Simulation summary

PbSn7O16 in Fmmm | HSE06 | computed energy band gap 2.41 eV
SrHg3Ti4O12 in P63/mcm | HSE06 | computed energy band gap 2.87 eV
CuNi3O7 in P-1 | HSE06 | computed energy band gap 0.19 eV
LiSnBi2Sb in R-3m | r2SCAN+rVV10 | computed energy band gap 0.00 eV